Computed values

We ran r²SCAN on AlYCa2 [No. 99] and found that its calcium 3d density of states at the Fermi energy per eV per calcium atom is 0.44, its yttrium 4d density of states at the Fermi energy per eV per yttrium atom is 0.97 and its aluminum 3p density of states at the Fermi energy per eV per aluminum atom is 0.29.